PdGeF6 [P-31c] was studied in r2SCAN, where its electron density-of-states effective mass equals 22 m_e, its conduction-band effective DOS at 300 K equals 2.6e+21 per cm³, its energy separation to the next conduction band of the same spin equals 0.06 eV, its effective mass (holes) equals 18 m_e, its DOS effective mass m*_DOS (holes) equals 26 m_e and its effective valence band density of states (300 K) equals 3.4e+21 per cm³. Be4MnSe5 [I-4] was studied in r2SCAN, where its net spin moment equals 0.0 μB per atom. Rb2KCoH6 [Fm-3m] was studied in r2SCAN, where its energy above the convex hull equals 0.0 meV atom⁻¹, its E_coh equals 2.39 eV per atom and its volumetric mass density equals 3.13 g cm⁻³. Within r2SCAN, RhPtCuSn [F-43m] is found to have a mean Bader charge on rhodium atoms of -0.43 e, a mean Bader charge on platinum atoms of -0.84 e, a mean Bader charge on copper atoms of 0.29 e and a mean Bader charge on tin atoms of 0.97 e. LaPd9Au3 [C2/m] was studied in r2SCAN, where its CIELAB lightness L* equals 80, its a* value equals -1, its colour coordinate b* equals 3 and its CIELAB chroma C* equals 3. Within r2SCAN+rVV10, ZnSnSbP [Cc] is found to have a mean Bader charge on zinc atoms of 0.50 e, a mean Bader charge on tin atoms of 0.68 e, a mean Bader charge on antimony atoms of -0.36 e and a mean Bader charge on phosphorus atoms of -0.83 e. K3Tl2NpS6 [C2/m] was studied in r2SCAN+rVV10, where its 3p orbital population per K atom (occupied states) equals 6.0, its occupied K 3p band center relative to the Fermi level equals -13.99 eV, its 6s orbital population per Tl atom (occupied states) equals 1.4, its occupied Tl 6s band center relative to the Fermi level equals -5.74 eV, its 6p orbital population per Tl atom (occupied states) equals 1.3 and its 6d orbital population per Np atom (occupied states) equals 2.3. Within r2SCAN, LaAg2Al4Si [P4/nmm] is found to have a bare Drude plasma energy of 4.13 eV, a minimum unscreened ħω_p over polarizations of 2.72 eV, a lowest plasmon frequency of 13.54 eV, a percentage of solar radiation absorbed by an opaque slab of 42 %, a light transmittance τ_v of a 10 nm layer of 21 % and a hyperbolic bandwidth of 0.00 eV. NaCrF6 [Pnma] was studied in r2SCAN+U, where its mean Bader charge on sodium atoms equals 0.92 e, its mean Bader charge on chromium atoms equals 2.50 e and its mean Bader charge on fluorine atoms equals -0.57 e. Within r2SCAN with spin–orbit coupling, SrSn3Se4 [Pm] is found to have a magnitude of the valence-band spin splitting of 13 meV, a VB spin-splitting coefficient α of 0.51 eV Å and a conduction-band spin splitting Δ_c of 71 meV. Within r2SCAN, Zr2Ni3P3 [Pnma] is found to have a Zr 4d projected DOS at the Fermi level (states/eV per Zr atom) of 0.52, a Ni 3d projected DOS at the Fermi level (states/eV per Ni atom) of 0.60 and a P 3p projected DOS at the Fermi level (states/eV per P atom) of 0.24. Be2B24C [C222] was studied in r2SCAN, where its 2p orbital population per B atom (occupied states) equals 2.4, its occupied B 2p band center relative to the valence band maximum equals -4.81 eV, its 2p orbital population per C atom (occupied states) equals 3.4 and its occupied C 2p band center relative to the valence band maximum equals -4.12 eV. ErZnTl [P63/mmc] was studied in r2SCAN (remark: 4f levels left out), where its computed band gap E_g equals 0.0 eV. Within r2SCAN, Ba8Sn2Ge [C2/m] is found to have a 4s orbital population per Ge atom (occupied states) of 1.8, an occupied Ge 4s band center relative to the Fermi level of -7.50 eV, a 4p orbital population per Ge atom (occupied states) of 4.2 and an occupied Ge 4p band center relative to the Fermi level of -1.29 eV. Within r2SCAN, Ta3Mn7FeAl [P3m1] is found to have a NN Mn–Mn separation of 2.36 Å, a Mn–Fe nearest-neighbor distance of 2.42 Å, a Mn–Al nearest-neighbor distance of 2.77 Å and a Ta–Mn nearest-neighbor distance of 2.80 Å. Within r2SCAN, Cr3Pt [Pm-3n] is found to have an interband part of Im ε(ω) at a photon energy of 0.5 eV of 88, an interband part of Im ε(ω) at a photon energy of 0.75 eV of 64, an interband part of Im ε(ω) at a photon energy of 1 eV of 40, an interband part of Im ε(ω) at a photon energy of 1.25 eV of 26, an interband part of Im ε(ω) at a photon energy of 1.5 eV of 28 and an interband part of Im ε(ω) at a photon energy of 2 eV of 22.